First-principles data

* tetragonal Mg2Pt5ZnSi2 (P4/mbm): DFT-r2SCAN states at Fermi level with spin-orbit coupling 0.39 per eV per atom, cohesive energy with spin-orbit coupling 4.66 eV/atom
* TaP2 (C2/m): DFT-r2SCAN states at Fermi level with spin-orbit coupling 0.05 per eV per atom, cohesive energy with spin-orbit coupling 5.51 eV/atom
* tetragonal Sr2Rh4ZnSn3 (P-4m2): DFT-r2SCAN states at Fermi level with spin-orbit coupling 0.44 per eV per atom
* trigonal Sr2Pd9Sn4 (P-3m1): DFT-r2SCAN states at Fermi level with spin-orbit coupling 0.45 per eV per atom
* cubic PuZn2 (Fd-3m): DFT-r2SCAN states at Fermi level with spin-orbit coupling 0.93 per eV per atom
* tetragonal La5AuGa2 (I4/mcm): DFT-r2SCAN states at Fermi level with spin-orbit coupling 0.93 per eV per atom
* tetragonal LaYAu2 (P4/mmm): DFT-r2SCAN states at Fermi level with spin-orbit coupling 0.60 per eV per atom
* tetragonal Ca7Ni4Sn13 (P4/m): DFT-r2SCAN states at Fermi level with spin-orbit coupling 0.42 per eV per atom